DFT results

PBEsol on HSE06 geometries predicts that a lanthanum–hydrogen defect pair (La$_\text{Zr}$–H$_\text{i}$) in monoclinic ZrO$_2$ (charge -1, spin 1/2, about C1 symmetry, nucleus: Zr with 7 O at 2.06 to 2.28 Å, 3.58 Å from the atom with the most spin) (remark: hardly checked against measurements for such a metal; this charge is never the stable one; much of the isotropic part may be the PAW potential's error; the isotropic part is numerically unsure by about 3 MHz; the orbital term is left out, and may be large; the isotropic part lacks core polarization) has an isotropic hyperfine parameter a for zirconium-91 of -8.57 MHz.